DFT results

| Crystal | Space group | Case | Functional | Remark | Result |
|---|---|---|---|---|---|
| Hg2Zn3Se3STe | Pm | - | PET-OMAD-S (machine-learned potential) | - | mean atomic volume 25 Å^3/atom |
| NiAs-type AlAs | P6_3/mmc | substitutional N impurity at the As site, site fraction 1/24 | HSE06 | - | DOS near EF (about ±0.4 eV) 0.157 states/eV per atom |
| La2CoGe2 | C2/m | neutral Co on the Ge site (9-fold site), pure-element reservoirs, 30-atom supercell | PBEsol | - | E_f 2.1 eV |
| Cd4SSeTe2 | Pmm2 | neutral vacancy on the S sublattice, pure-element reservoirs, 32-atom supercell | r2SCAN+D3(BJ) | doubtful: it includes the strain energy of another functional's geometry | E_f 2.9 eV |
| MnGa2SbO8 | Cmmm | substitutional Si impurity at the Ga site, site fraction 1/4 | r2SCAN+rVV10 | doubtful: the average over energy may be far from the value at the Fermi level itself, and can even change the other way | DOS near EF (about ±0.4 eV) 0.192 states/eV per atom |
| Ba5Zn4Ga | P4/mmm | - | PBEsol | - | DOS near EF (about ±0.2 eV) 0.705 states/eV per atom; Voigt–Reuss–Hill shear modulus 17.73 GPa; VRH-averaged elastic modulus E 43.15 GPa; elastic stiffness coefficient c11 42.46 GPa; elastic stiffness coefficient c12 17.44 GPa; elastic stiffness coefficient c13 16.11 GPa |
| TaNb4Se4 | I4/m | - | r2SCAN | - | theoretical band gap 0.0 eV |
| (10-10) V4Cr2Mn3 surface | P-3m1 | film thickness 13.9 Å | WC | - | DOS near EF (about ±0.2 eV) 0.783 states/eV per atom |